Ga-Zn-O in the amorphous phase (Ga:Zn at. ratio 1:5), O atom (bonded to 4 Zn; 3.60 Å from the defect) at an O vacancy holding one H (charge +1; as H on metal; the missing O was bonded to 1 Ga and 2 Zn; nearest metals Ga at 1.9 Å, Zn at 2.0 Å, Zn at 2.6 Å, Zn at 2.8 Å and Zn at 2.9 Å) | r2SCAN meta-GGA (remark: not checked against measurements; a learned potential made the glass; includes a lasting rearrangement of the glass; without the cell's charged background, about 0.2 eV higher per unit of positive charge; with the core hole its sign may differ) | initial-state oxygen 1s core-electron binding energy minus its mean value in the film without defects 0.36 eV | O 1s binding energy shift in the initial-state approximation, relative to the same atom without the defect 0.50 eV
a-In–Ga–Zn–O with cation ratio In:Ga:Zn = 1:2:1, O atom (bonded to 2 Ga; 2.74 Å from the defect) at an O vacancy (charge +2; the missing O was bonded to 3 Ga; nearest metals Ga at 2.5 Å, Ga at 2.6 Å, Ga at 2.8 Å, Zn at 3.5 Å and Ga at 3.6 Å) | r2SCAN meta-GGA (remark: not checked against measurements; a learned potential made the glass; includes a lasting rearrangement of the glass; without the cell's charged background, about 0.2 eV higher per unit of positive charge; with the core hole its sign may differ) | initial-state oxygen 1s core-electron binding energy minus its mean value in the film without defects -0.27 eV | O 1s binding energy shift in the initial-state approximation, relative to the same atom without the defect 0.28 eV
InGaZnO₄ (amorphous, quench rate = 3 K/ps), O atom (bonded to 1 In, 1 Ga and 1 Zn; 2.86 Å from the defect) at an O vacancy holding one H (charge +1; as H on metal; the missing O was bonded to 2 Ga and 1 Zn; nearest metals Ga at 1.7 Å, Zn at 1.8 Å, Ga at 2.1 Å, Zn at 3.6 Å and In at 3.6 Å) | r2SCAN meta-GGA (remark: not checked against measurements; a learned potential made the glass; includes a lasting rearrangement of the glass; without the cell's charged background, about 0.2 eV higher per unit of positive charge; with the core hole its sign may differ) | initial-state oxygen 1s core-electron binding energy minus its mean value in the film without defects -0.02 eV | O 1s binding energy shift in the initial-state approximation, relative to the same atom without the defect 0.04 eV
amorphous In-Zn oxide (In:Zn = 5:1), O atom (bonded to 3 In and 1 Zn; to 4 In without the defect; 3.13 Å from the defect) at an O vacancy holding one H (charge +1; as H on metal; the missing O was bonded to 4 In; nearest metals In at 2.0 Å, In at 2.2 Å, In at 2.8 Å, In at 3.0 Å and In at 3.6 Å) | r2SCAN meta-GGA (remark: not checked against measurements; a learned potential made the glass; without the cell's charged background, about 0.2 eV higher per unit of positive charge; with the core hole its sign may differ) | initial-state oxygen 1s core-electron binding energy minus its mean value in the film without defects -0.37 eV | O 1s binding energy shift in the initial-state approximation, relative to the same atom without the defect 0.01 eV
a-In–Ga–Zn–O with cation ratio In:Ga:Zn = 3:1:2, O atom (neighbours Zn at 1.95 Å (which has 4 O), Ga at 1.96 Å (5 O), Zn at 1.97 Å (4 O), Zn at 2.07 Å (4 O)), defect-free, melt-quenched sample 7 | r2SCAN meta-GGA (remark: not checked against measurements; a learned potential made the glass) | initial-state oxygen 1s core-electron binding energy minus its mean value in the film without defects 0.44 eV
a-In–Ga–Zn–O with cation ratio In:Ga:Zn = 3:1:1, O atom (bonded to 4 In; 3.75 Å from the defect) at interstitial H (charge +1; as a hydroxyl; nearest metals In at 2.5 Å, Ga at 2.6 Å, In at 2.7 Å, In at 2.7 Å and In at 2.8 Å) | r2SCAN meta-GGA (remark: not checked against measurements; a learned potential made the glass; without the cell's charged background, about 0.2 eV higher per unit of positive charge; with the core hole its sign may differ) | initial-state oxygen 1s core-electron binding energy minus its mean value in the film without defects 0.13 eV | O 1s binding energy shift in the initial-state approximation, relative to the same atom without the defect 0.10 eV
a-In–Ga–Zn–O with cation ratio In:Ga:Zn = 1:1:2, O atom (bonded to 1 In and 3 Zn; to 4 Zn without the defect; 2.20 Å from the defect) at an O vacancy (charge +2; the missing O was bonded to 2 In and 2 Zn; nearest metals Zn at 2.1 Å, In at 2.1 Å, In at 2.5 Å, Zn at 2.7 Å and Zn at 3.3 Å) | r2SCAN meta-GGA (remark: not checked against measurements; a learned potential made the glass; without the cell's charged background, about 0.2 eV higher per unit of positive charge; with the core hole its sign may differ) | initial-state oxygen 1s core-electron binding energy minus its mean value in the film without defects 0.68 eV | O 1s binding energy shift in the initial-state approximation, relative to the same atom without the defect 0.59 eV
amorphous Ga2O3, O atom (bonded to 3 Ga; 3.55 Å from the defect) at interstitial H (charge +1; as a hydroxyl; nearest metals Ga at 2.4 Å, Ga at 2.5 Å, Ga at 2.5 Å, Ga at 2.7 Å and Ga at 2.8 Å) | r2SCAN meta-GGA (remark: not checked against measurements; a learned potential made the glass; without the cell's charged background, about 0.2 eV higher per unit of positive charge; with the core hole its sign may differ) | initial-state oxygen 1s core-electron binding energy minus its mean value in the film without defects 0.24 eV | O 1s binding energy shift in the initial-state approximation, relative to the same atom without the defect 0.03 eV
amorphous In-Ga-Zn oxide (In:Ga:Zn = 1:1:4), O atom (bonded to 2 In and 1 Zn; 2.86 Å from the defect) at an O vacancy (charge 0; the missing O was bonded to 1 In, 1 Ga and 2 Zn; nearest metals Ga at 1.6 Å, Zn at 1.7 Å, In at 2.4 Å, Zn at 2.6 Å and Zn at 3.3 Å) | r2SCAN meta-GGA (remark: not checked against measurements; a learned potential made the glass; with the core hole its sign may differ) | initial-state oxygen 1s core-electron binding energy minus its mean value in the film without defects -0.52 eV | O 1s binding energy shift in the initial-state approximation, relative to the same atom without the defect 0.21 eV
amorphous In-Zn oxide (In:Zn = 1:3), O atom (bonded to 1 In and 3 Zn; 2.78 Å from the defect) at an O vacancy (charge +2; the missing O was bonded to 1 In and 3 Zn; nearest metals Zn at 2.1 Å, In at 2.2 Å, Zn at 2.3 Å, Zn at 2.4 Å and In at 3.4 Å) | r2SCAN meta-GGA (remark: not checked against measurements; a learned potential made the glass; includes a lasting rearrangement of the glass; without the cell's charged background, about 0.2 eV higher per unit of positive charge; with the core hole its sign may differ) | initial-state oxygen 1s core-electron binding energy minus its mean value in the film without defects 0.17 eV | O 1s binding energy shift in the initial-state approximation, relative to the same atom without the defect 0.21 eV
a-In–Ga–Zn–O with cation ratio In:Ga:Zn = 10:1:1, O atom (bonded to 2 In and 1 Zn; 3.13 Å from the defect) at an O vacancy (charge +2; the missing O was bonded to 3 In; nearest metals In at 2.1 Å, In at 2.3 Å, In at 2.5 Å, In at 2.9 Å and In at 3.4 Å) | r2SCAN meta-GGA (remark: not checked against measurements; a learned potential made the glass; without the cell's charged background, about 0.2 eV higher per unit of positive charge; with the core hole its sign may differ) | initial-state oxygen 1s core-electron binding energy minus its mean value in the film without defects -0.55 eV | O 1s binding energy shift in the initial-state approximation, relative to the same atom without the defect -0.13 eV
a-In–Ga–Zn–O with cation ratio In:Ga:Zn = 2:3:1, O atom (neighbours Ga at 1.82 Å (which has 3 O), Zn at 1.97 Å (4 O), In at 2.26 Å (6 O); 1.74 Å from the defect) at an O vacancy (charge 0; the missing O was bonded to 1 In, 1 Ga and 1 Zn; nearest metals Ga at 1.4 Å, Zn at 2.0 Å, In at 2.0 Å, In at 3.3 Å and Zn at 3.4 Å) | r2SCAN meta-GGA (remark: not checked against measurements; a learned potential made the glass; with the core hole its sign may differ) | initial-state oxygen 1s core-electron binding energy minus its mean value in the film without defects -0.40 eV | O 1s binding energy shift in the initial-state approximation, relative to the same atom without the defect 0.71 eV